Calculated properties

| formula | space group | method | result |
|---|---|---|---|
| monoclinic Ge3Hf3N8 | Pm, #6 | DFT-PBEsol | mass density 7.128 g/cm^3; average nearest-neighbour interatomic distance 1.902 Å; lattice parameter along the a axis 8.274 Å; unit-cell parameter b 3.255 Å; unit-cell parameter c 8.315 Å; lattice parameter β (conventional cell) 115.8 ° |
| tetragonal Os4KCsO12 | I-4m2, #119 | DFT-PBEsol | mass density 7.256 g/cm^3; average nearest-neighbour interatomic distance 2.024 Å |
| orthorhombic ordered AlP0.25As0.75 | Amm2, #38 | DFT-PBE | mass density 3.305 g/cm^3; average nearest-neighbour interatomic distance 2.436 Å |
| orthorhombic ordered Sn0.25Si0.75Se2 | Pmmm, #47 | DFT-PBEsol | mass density 5.105 g/cm^3; average nearest-neighbour interatomic distance 2.459 Å; lattice parameter along the a axis 3.684 Å; unit-cell parameter b 8.571 Å; unit-cell parameter c 8.600 Å; average first-shell bond length around the Se site 2.495 Å |